Formula & Symmetry & Case & Functional & Result \\
\hline
YPaO4 & R-3m & - & DFT-r2SCAN & total magnetic moment per atom 0.00 μ_B/atom \\
Hg₃Sb₂O₂F₁₂ & R3̄m & - & DFT-HSE06 & calculated band gap 2.55 eV \\
SrSc₃₄O₆N₂₉ & I4/m & - & DFT-r2SCAN & total magnetic moment per atom 0.00 μ_B/atom \\
Ba₂AgInTe₄ & I4̄2m & neutral vacancy on the Ag sublattice (VAg), Ag-rich growth conditions & r²SCAN+rVV10 & energy of formation 0.94 eV \\
HfW2B3 & Cmcm & (010) surface & DFT-r2SCAN & surface energy per unit area 3.28 J m-2 \\
Mn₈Pt₇B & I4/mmm & - & DFT-r2SCAN & atomic volume 14.3 Å^3/atom \\
Zn₈Ta₇O₂₄(PO₄) & Pm & - & r²SCANh & calculated band gap 4.89 eV \\
LaSiO₂N & C2/c & - & DFT-HSE06 & calculated band gap 5.27 eV \\
CeBC & Cmcm & - & DFT-r2SCAN & atomic volume 13.6 Å^3/atom \\
HfZrN₂IBr & Pm & - & DFT-HSE06 & calculated direct gap E_g^dir 2.78 eV \\
NbRh₃Ga₂ & P2₁/m & - & DFT-r2SCAN & heat of formation -0.68 eV per atom \\
LiGeO₂F & Pm & - & DFT-r2SCAN & heat of formation -2.31 eV per atom \\